{"compound": "second transition state for cleavage of the Y–O bond in the Y2O3 cluster model Y(OH)F(H2O)-OY(OH)2(H2O) by HF2⁻ in water", "system": "3 further explicit waters, etchant at 1 mol/L, a path on which the metal first binds the new group; at this point: Y-F forms", "method": "B3LYP-D4/C-PCM", "bond angle between the attacking and departing groups [°]": 71}
{"compound": "TS1 for Y–O cleavage by HCl in the Y2O3 cluster model Y(OH)F(H2O)-OY(OH)2(H2O) in aqueous solution", "system": "3 further explicit waters, etchant at 1 mol/L, its parts already together, a path on which the metal first binds the new group; at this point: Y-Cl forms", "method": "B3LYP-D4/C-PCM", "bond angle between the attacking and departing groups [°]": 77}
{"compound": "the second transition state in the aqueous cleavage of the Ti-O bond of Ti(OH)3-OTi(OH)3 (a cluster model of TiO2) by HF2⁻ with NH4⁺", "system": "3 further explicit waters, etchant at 1 mol/L, its parts already together, a path on which the metal first binds the new group; at this point: Ti-F forms", "method": "B3LYP-D4/C-PCM", "bond angle between the attacking and departing groups [°]": 89}